Computed values

- (110) tetragonal Ta5Nb4Ru surface (P4/mmm, No. 123), 9.1 Å thick film: r²SCAN+SOC work function 4.60 eV
- (100) monoclinic Pd2Au3Sn2 surface (C2/m, No. 12), 9.2 Å thick film: DFT (PBEsol) work function 4.68 eV
- (10-10) rhombohedral K5LiSb2 surface (R-3m, No. 166), 8.6 Å thick film: DFT (PBEsol) work function 2.44 eV
- Zr3NO (R-3), (0001) surface, 20.8 Å film: SOGGA work function 4.06 eV
- Mg5Pt3 (I4/mcm), (101) surface, 4.7 Å film: r2SCAN meta-GGA work function 3.72 eV
- (11-20) hexagonal PdAg surface (P-6m2, No. 187), 8.4 Å thick film: BLYP work function 4.37 eV
- (11-20) hexagonal ZrAuGa surface (P-6m2, No. 187), 8.7 Å thick film: HSE06 hybrid DFT work function 4.37 eV
- Ti3In3Al2, (10-10)-oriented slab, about 13 Å thick, orientation given in the ordered crystal's axes, with rhodium in place of the outermost aluminum: SOGGA work function 4.18 eV
- (11-20) NiAs-type TiS surface, 11.2 Å thick film: r2SCAN meta-GGA work function 3.75 eV
- (001) orthorhombic NbNi2 surface (Cmcm, No. 63), 11.0 Å thick film: r2SCAN meta-GGA work function 4.63 eV
- (100) tetragonal YCu4As2 surface (P42/mnm, No. 136), 11.0 Å thick film: N12 work function 4.26 eV
- (101) tetragonal LaCoSb2 surface (P4/nmm, No. 129), 8.0 Å thick film: r2SCAN meta-GGA work function 4.33 eV
- (110) cubic V3Ir surface (Fm-3m, No. 225), 6.3 Å thick film: r2SCAN meta-GGA work function 4.73 eV
- (110) monoclinic OsRuP4 surface (P2/m, No. 10), 10.1 Å thick film: HSEsol+SOC work function 5.02 eV
- PdNi2P, (010) film, about 8 Å thick (on the ordered crystal's own axes), with Pt for the outermost Pd: HSE06 hybrid DFT work function 5.13 eV
- Ni3Fe (R-3m), (11-20) surface, 4.9 Å film: DFT (PBEsol) work function 4.49 eV
- (010) orthorhombic PdPt3Ge2 surface (Pmc21, No. 26), 15.2 Å thick film: optB88-vdW work function 4.97 eV
- (100) monoclinic Zr2CoGa surface (P21/m, No. 11), 10.2 Å thick film: r²SCAN+rVV10 work function 3.80 eV
- ZrSnSe4, two-dimensional structure: DFT-LDA (remark: doubtful) work function 6.12 eV
- Sr3PdSn3Bi2, (10-10)-oriented slab, about 14 Å thick, orientation given in the ordered crystal's axes, with europium in place of the outermost strontium: r2SCAN meta-GGA work function 3.18 eV
- IrRhAl4, (010)-oriented slab, about 7 Å thick, orientation given in the ordered crystal's axes, with nickel in place of the outermost aluminum: DFT-LDA work function 4.63 eV
- (100) tetragonal Y3Pd2 surface (P4/mbm, No. 127), 7.7 Å thick film: HSE06 hybrid DFT work function 3.10 eV
- monoclinic Nb2WMo2S10 (Cm, No. 8), two-dimensional structure, 2-layer: r²SCAN+D3(BJ)-ATM work function 6.07 eV
- B19 VPt (Pmma), (001) surface, 4.7 Å film: DFT (PBEsol) work function 5.21 eV
- MnNi2, (001)-oriented slab, around 11 Å thick, {100} surface in the parent cubic setting, substitutional Co on the outermost Mn sites: HSE06 hybrid DFT work function 4.37 eV
- Ru2Co (P-6m2), (11-20) surface, 5.3 Å film: r2SCAN meta-GGA (remark: doubtful) work function 4.40 eV
- Ba2Y2Ge2O (I4/mmm), (100) surface, 9.3 Å film: r²SCAN+D3(BJ) work function 2.16 eV
- (11-20) trigonal HfTa3C2As2 surface (P3m1, No. 156), 8.3 Å thick film: HSE06 hybrid DFT work function 4.13 eV
- (110) tetragonal YbPb surface (P4/mmm, No. 123), 12.5 Å thick film: MVS work function 3.41 eV
- (110) B2 ThSb surface, 10.8 Å thick film: DFT (PBEsol) work function 3.60 eV
- (001) orthorhombic Ni6Cu5Al surface (Immm, No. 71), 10.7 Å thick film: vdW-DF2 work function 5.17 eV
- (10-10) hexagonal Mn2ZnC surface (P63/mmc, No. 194), 12.2 Å thick film: r2SCAN meta-GGA work function 3.89 eV